First-principles data

Within transition-state theory on r²SCAN+rVV10, the reaction Ru(dmbd)(CO)3 → Ru(dmbd)(CO)2* + CO (Ru(dmbd)(CO)3 = tricarbonyl(2,3-dimethylbutadiene)ruthenium) on amorphous HfO2 with 6.7 F per nm² (1.19 nm² cell, gas at 10 Pa) (remark: this method missed its lab check on sticking probabilities; one patch of a glass that a learned potential made; the slab has a lower form) is found to have a log₁₀ of the net reaction rate per surface site (s⁻¹) at 150 °C, side reactions ignored of -3.8, a log₁₀ of the net reaction rate per surface site (s⁻¹) at 250 °C, side reactions ignored of -3.4, a log₁₀ of the net reaction rate per surface site (s⁻¹) at 350 °C, side reactions ignored of -3.1 and a log₁₀ of the net reaction rate per surface site (s⁻¹) at 450 °C, side reactions ignored of -2.9.